With r2SCAN+rVV10, we obtain for IrSb3S6 (P21/m, #11) (at 300 K) a median phonon mean free path for heat conduction of 15 nm, a median group velocity vg of the heat carriers of 1.7 km s⁻¹ and a median heat-carrier lifetime of 7.3 ps. Calculations on Mg2SnGeP4 (I-4) with DFT (r2SCAN) yield a hole Fröhlich coupling constant of 0.336, a hole polaron binding energy of 16 meV and an average LO phonon energy of 46 meV. Calculations on Ca2LaNbO6 (Pc, #7) with DFT (r2SCAN) yield a mean vibrational wavenumber of the Ca sublattice of 224 cm⁻¹, a mean vibrational wavenumber of the La sublattice of 126 cm⁻¹, a mean vibrational wavenumber of the Nb sublattice of 247 cm⁻¹ and a mean vibrational wavenumber of the O sublattice of 386 cm⁻¹. With r2SCAN with spin–orbit coupling, we obtain for electrons in Ba5Au2O8 (I4/mmm) a 900 K Seebeck coefficient when doped to 1e+18 carriers per cubic centimeter of -589 μV/K, a 900 K Seebeck coefficient when doped to 1e+19 carriers per cubic centimeter of -392 μV/K, a 900 K Seebeck coefficient when doped to 1e+20 carriers per cubic centimeter of -204 μV/K and a 900 K Seebeck coefficient when doped to 1e+21 carriers per cubic centimeter of -58 μV/K. With DFT (r2SCAN), we obtain for NaEr(PO4)F (C2/m) (remark: 4f levels left out) a distance to the convex hull of 2 meV atom⁻¹ and a crystal density of 5.38 g/cm^3. Calculations on electron transport in HfS2 (Fd-3m, #227) with r2SCAN with spin–orbit coupling (remark: The undoped crystal's own electrons and holes change the coefficient by 10 μV/K or more up to 10¹⁸ per cm³ at 900 K, and the second set's often at heavier doping and lower temperature too. Those values hang on the gap, and on giving electrons and holes the same relaxation time. r2SCAN usually makes a gap too narrow. HSE06 gives these bands a gap of 1.37 eV) yield a 900 K Seebeck coefficient when doped to 1e+18 carriers per cubic centimeter of -492 μV/K, a 900 K Seebeck coefficient when doped to 1e+19 carriers per cubic centimeter of -378 μV/K, a 900 K Seebeck coefficient when doped to 1e+20 carriers per cubic centimeter of -195 μV/K and a 900 K Seebeck coefficient when doped to 1e+21 carriers per cubic centimeter of -73 μV/K. With DFT (r2SCAN), we obtain for InGaS3 (P61) (at 600 K) a size of cubic forces relative to harmonic forces in per cent for classical thermal motion of 25, a four-phonon share of heat-carrying phonon scattering in per cent of 13 and a wave-like tunneling share of κL in percent of 14. With DFT (r2SCAN), we obtain for CaTeO3 (P21, #4) (remark: signs depend on the cell's orientation) a piezo coefficient d14 of -0.8 pC/N, a piezo coefficient d16 of -9.7 pC/N, a piezo coefficient d21 of -3.5 pC/N, a piezo coefficient d22 of 1.7 pC/N, a piezo coefficient d23 of 1.6 pC/N and a piezo coefficient d25 of 2.1 pC/N. With r2SCAN+rVV10, we obtain for Ba5P2O2 (Ima2, #46) (remark: without LO-TO splitting) an ω_max(Γ) of 382 cm⁻¹. With DFT (r2SCAN), we obtain for Na2BaMg(PO4)2 (P-3, #147) an average on-site IFC (Na) of 47 N/m, an average on-site IFC (Ba) of 111 N/m, an average on-site IFC (Mg) of 164 N/m, an average on-site IFC (P) of 1030 N/m and an average on-site IFC (O) of 327 N/m. Calculations on electrons in Na3PaF8 (I4/mmm) with HSE06 with spin–orbit coupling (remark: The electrons are so heavy that they may hop rather than move in bands, which the calculation assumes) yield a 300 K Seebeck coefficient when doped to 1e+18 carriers per cubic centimeter of -838 μV/K, a 300 K Seebeck coefficient when doped to 1e+19 carriers per cubic centimeter of -640 μV/K, a 300 K Seebeck coefficient when doped to 1e+20 carriers per cubic centimeter of -441 μV/K and a 300 K Seebeck coefficient when doped to 1e+21 carriers per cubic centimeter of -240 μV/K. With hybrid DFT (HSE06), we obtain for Mg4As2O (I4/mmm, #139) an electronic dielectric constant of 7.99, a real part of the refractive index of 2.83, a birefringence of 0.016, an optical reflectivity at photon energies below Eg of 0.228 and an electronic part of the polarisability (αel) of 19.2 Å³ per formula unit. Calculations on LiTaO2 (P63/mmc, #194) (at 300 K) with DFT (r2SCAN) yield a κL,a of 36 W m⁻¹ K⁻¹, a LTC along the b-axis of 36 W m⁻¹ K⁻¹ and a c-axis lattice thermal conductivity of 8.2 W m⁻¹ K⁻¹. With r2SCAN+U, we obtain for SrFe2(SeO3)4 (P2/m) (remark: without LO-TO splitting) an ω_max(Γ) of 879 cm⁻¹. With r2SCAN with spin–orbit coupling, we obtain for electron transport in Er(OH)2Cl (P21/m, #11) a 900 K Seebeck coefficient when doped to 1e+18 carriers per cubic centimeter of -654 μV/K, a 900 K Seebeck coefficient when doped to 1e+19 carriers per cubic centimeter of -456 μV/K, a 900 K Seebeck coefficient when doped to 1e+20 carriers per cubic centimeter of -263 μV/K and a 900 K Seebeck coefficient when doped to 1e+21 carriers per cubic centimeter of -104 μV/K. Calculations on ordered Bi2Te1.5Se1.5 (Cm, #8) with r2SCAN with spin–orbit coupling (remark: The undoped crystal's own electrons and holes change the coefficient by 10 μV/K or more up to 10¹⁸ per cm³ at 300 K, up to 10¹⁹ at 600 K and up to 10²⁰ at 900 K, and the second set's often at heavier doping and lower temperature too. Those values, of which some even have their sign reversed, hang on the gap, and on giving electrons and holes the same relaxation time. r2SCAN usually makes a gap too narrow. HSE06 gives these bands a gap of 0.21 eV) yield a σ/τ (undoped, 300 K) of 0.065 ×10¹⁸ per Ω m s, a σ/τ (undoped, 600 K) of 1.1 ×10¹⁸ per Ω m s and a σ/τ (undoped, 900 K) of 3.3 ×10¹⁸ per Ω m s. Calculations on ThIrSi3 (I4mm, #107) with PBEsol with spin–orbit coupling yield an energy below which phonons contribute half of the electrical resistivity at 77 K of 12 meV. Calculations on AgZnCo2F8 (Cmmm, #65) with r2SCAN+U and HSE06 yield a strongest IR peak position of 395 cm⁻¹, a band strength A of the most intense IR absorption of 701 km/mol, a sum of infrared (IR) band intensities of 2805 km/mol and a highest polar longitudinal optical phonon frequency of 503 cm⁻¹. With DFT (r2SCAN), we obtain for Bi2CuO4 (I4cm) (at 300 K) a median phonon mean free path for heat conduction of 44 nm, a median group velocity vg of the heat carriers of 2.1 km s⁻¹ and a median heat-carrier lifetime of 22 ps. Calculations on Mg2VSbO6 (R3, #146) with DFT (r2SCAN) yield a mean vibrational wavenumber of the Mg sublattice of 331 cm⁻¹, a mean vibrational wavenumber of the V sublattice of 292 cm⁻¹, a mean vibrational wavenumber of the Sb sublattice of 241 cm⁻¹ and a mean vibrational wavenumber of the O sublattice of 456 cm⁻¹. With DFT (r2SCAN), we obtain for DyCuCd (P-62m) a resistivity ρa at T = 300 K of 30 μΩ·cm and a c-axis resistivity at 300 K of 17 μΩ·cm. Calculations on holes in strontium ye'elimite (Sr4Al6O12(SO4)) (I-43m, #217) with HSE06 with spin–orbit coupling yield a 600 K Seebeck coefficient when doped to 1e+18 carriers per cubic centimeter of 666 μV/K, a 600 K Seebeck coefficient when doped to 1e+19 carriers per cubic centimeter of 468 μV/K, a 600 K Seebeck coefficient when doped to 1e+20 carriers per cubic centimeter of 274 μV/K and a 600 K Seebeck coefficient when doped to 1e+21 carriers per cubic centimeter of 99 μV/K. With DFT (r2SCAN), we obtain for CuCrHfS4 (Imma, #74) (at 300 K) a lattice thermal conductivity along the a axis within a single 100 nm grain of 3.7 W m⁻¹ K⁻¹, a κL along b in a single 100 nm grain of 3.8 W m⁻¹ K⁻¹ and a κL along c in a single 100 nm grain of 2.2 W m⁻¹ K⁻¹. With DFT (r2SCAN), we obtain for TbNiAl (P-62m, #189) a superconducting energy gap in the absence of 4f moments of 0.15 meV, a relative width of the SC gap distribution (4f moments ignored) of 30 %, a London penetration depth λL without 4f magnetic moments of 66 nm, a coherence length in the absence of 4f local moments of 330 nm, a phonon-enhanced Sommerfeld coefficient of 7.8 mJ/(K² mol of formula units) and a spin-summed density of states at the Fermi energy of 0.73 per eV per atom.